DFT results

According to r²SCAN+U, CuZnP2O7 (P-1) has an energy of formation of -2.09 eV per atom.
According to r²SCAN, Ca2GeSi (P21/m) has a resistivity times mean free path along worst axis of 51.8 ×10⁻¹⁶ Ω m².
According to r²SCAN+rVV10, C7H7BO3 (Cc) has a hole mass (at 9° from the normal to the ab plane) of 2.6 m_e, a hole mass (at 9° from a) of 3.5 m_e and a hole mass (along b) of 8.8 m_e.
At the r²SCAN level, La2NiRu2 (Immm) shows a unscreened plasma energy of free electrons of 4.31 eV, a least unscreened plasma energy over polarisations of 2.69 eV, a lowest plasmon of 10.39 eV, a sunlight absorbed by an opaque piece of 41 %, a daylight through a 10 nm film of 15 % and a width of hyperbolic range of 0.00 eV.